Simulation summary

Au1 P2 Pd1 Sr2 (P6̄m2) by r²SCAN -> elastic modulus c11 160 GPa, elastic modulus c12 76.2 GPa, elastic modulus c13 34.2 GPa, elastic modulus c33 105 GPa, elastic modulus c44 33.6 GPa